Q: What does r²SCAN give for Sr2AuGa3Ge4 in P-4m2?
A: The reflectivity at 450 nm is 55 %, the reflectivity at 550 nm is 55 %, the reflectivity at 633 nm is 55 % and the reflectivity at 650 nm is 55 %.

Task: estimate the r²SCAN+rVV10 shifted to the HSE06 gap result for Na2USnSe4 in P2/m.
Answer: index of refraction at 589 nm approximately perpendicular to the bc-plane 2.65, 589 nm refractive index for polarization 4° off the c-axis 3.21 and refractive index for 589 nm light polarised parallel to the b-axis 3.51

Q: What does r²SCAN give for Zr2Ti4In3N3 in C2/c?
A: The NN Ti–N separation is 2.10 angstrom, the NN Zr–N separation is 2.25 angstrom and the In–In nearest-neighbor distance is 3.00 angstrom.

Task: estimate the r²SCAN+rVV10 result for SnSbSe2 in P2_1/m.
Answer: shear modulus G 14.4 GPa, elastic modulus (E) 36.8 GPa, ν 0.28, D_calc 5.88 g/cm^3, inverse volume compressibility 27.4 GPa and universal anisotropy index A^U 0.63

Q: What does r²SCAN+rVV10 shifted to the HSE06 gap give for hexagonal close-packed Ar?
A: The photon energy at which the direct absorption coefficient reaches 1 μm⁻¹ is 10.41 eV, the theoretical absorption edge offset above Eg is 0.00 eV, the photon energy at which the direct absorption coefficient reaches 10 μm⁻¹ is 10.91 eV, the α_direct at λ = 589 nm is 0.00 per μm and the ideal solar cell efficiency for a 0.5 μm thick absorber with direct absorption only is 0.0 %.

Task: estimate the r²SCAN result for PbB12H12 in P31c.
Answer: NN B–H separation 1.19 angstrom and NN Pb–H separation 2.57 angstrom

Q: What does r²SCAN give for Pd8Al2Sn in Immm?
A: The NN Pd–Al separation is 2.56 angstrom, the Pd–Pd nearest-neighbor distance is 2.68 angstrom and the NN Pd–Sn separation is 2.74 angstrom.

Q: What does r²SCAN shifted to the HSE06 gap give for K3TlSc2O6 in C2/m?
A: The long-wavelength refractive index is 1.96, the electronic dielectric constant is 3.84, the real part of the complex refractive index at 589 nm is 2.01, the static electronic birefringence is 0.129, the optical birefringence at 589 nm is 0.150 and the Abbe number Vd is 23.

Q: What does HSE06 give for Mg30ZnCrO32 in P4/mmm?
A: The size of the largest magnetic moment inside any chromium atomic sphere is 3.17 Bohr magnetons.

Task: estimate the r²SCAN+rVV10 shifted to the HSE06 gap result for C3H9N9O2 in P21.
Answer: photon energy at which the direct absorption coefficient reaches 1 μm⁻¹ 4.55 eV, theoretical absorption edge offset above Eg 0.11 eV, photon energy at which the direct absorption coefficient reaches 10 μm⁻¹ 4.55 eV, α_direct at λ = 589 nm 0.00 per μm and ideal solar cell efficiency for a 0.5 μm thick absorber with direct absorption only 0.0 %

Q: What does r²SCAN give for La2Re3B7 in Pcca?
A: The average QTAIM charge of La is 1.53 e, the average QTAIM charge of Re is 0.23 e and the average QTAIM charge of B is -0.54 e.

Task: estimate the r²SCAN+rVV10 result for C4H7N8NaO3 in P-1.
Answer: C 2p orbital occupancy per atom 2.4, carbon 2p band centre (filled states only, valence band top at zero) -5.79 eV, O 2p orbital occupancy per atom 4.9, oxygen 2p band centre (filled states only, valence band top at zero) -3.11 eV, N 2p orbital occupancy per atom 3.4 and nitrogen 2p band centre (filled states only, valence band top at zero) -4.21 eV